DFT results

crystal & symmetry & case & theory & remark & result \\
\hline
ScGe2SbTe5 & Cm & - & PBEsol & - & heat of formation -0.37 eV per atom \\
LuO$_{3}$Y & R32, No. 155 & - & r²SCAN+D3(BJ)-ATM & doubtful & directionally averaged hole effective mass (harmonic mean) 1.788 m0 \\
ordered Na$_{0.5}$K$_{0.5}$In$_{0.5}$Ga$_{0.5}$F$_{3}$ & F$\bar{4}$3m, No. 216 & - & PBEsol & - & relative permittivity ε$_{r}$ (electronic contribution, averaged over directions) 2.754; long-wavelength refractive index n$_{∞}$ averaged over polarisation directions 1.660; optical birefringence (extraordinary minus ordinary) 0.000 \\
CuPt-type GaAs$_{0.5}$Sb$_{0.5}$ & - & (0001) in-plane biaxial strain of -1.5% & PBEsol & - & mean atomic volume 25.0 Å³/atom \\
Br$_{2}$ClGa & P1, No. 1 & - & PET-MAD-S 1.6+D3(BJ) (machine-learned potential) & without LO-TO splitting & ω$_{max}$(Γ) 282 1/cm \\
RuW$_{2}$ & P4/mmm, No. 123 & at the lattice parameters of Ta$_{2}$Ru & HSE12 & - & D(E) averaged from about 0.2 eV below to about 0.2 eV above E$_{F}$ 0.797 states/eV per atom \\
LuCoIrGe2 & I-4m2 & on the lattice of LaCoIrGe2 & PBEsol & - & theoretical E$_{gap}$ 0.00 eV \\
ordered Hg$_{0.2}$Zn$_{0.8}$S$_{0.2}$Te$_{0.8}$ & R3m, No. 160 & uniaxial strain ε = +0.5% along [1$\bar{1}$00] & PBEsol & - & mean atomic volume 27.4 Å³/atom \\
AlMg$_{3}$ & Pm$\bar{3}$m, No. 221 & - & PBEsol & - & mean atomic volume 20.6 Å³/atom \\
HfSc$_{2}$Te$_{4}$ & Cmmm, No. 65 & - & SevenNet-0 (machine-learned potential) & - & mean atomic volume 28.0 Å³/atom \\
Mo$_{3}$Nb$_{4}$Ta & P4/mmm, No. 123 & - & PBEsol & without LO-TO splitting & ω$_{max}$(Γ) 255 1/cm \\
1T-ZrTe2 & P-3m1 & +2% uniaxial strain along [11-20] & r2SCAN & - & theoretical E$_{gap}$ 0.00 eV \\
Ba2CuZnGe2 & P-6m2 & - & LDA+SOC & - & D(E) averaged from about 0.2 eV below to about 0.2 eV above E$_{F}$ 0.515 states/eV per atom \\
O$_{4}$Pb$_{3}$Sn & I4mm, No. 107 & - & PBEsol & doubtful: it relaxed to a cell whose proportions differ from the given one's by over 8% & heat of formation -1.19 eV per atom \\
Mg2Cu3Bi & R-3m & - & HSE06 & - & theoretical E$_{gap}$ 0.00 eV \\
LiCa2AlO4 & I-42m & - & AM05 & - & directionally averaged hole effective mass (harmonic mean) 5.632 m0 \\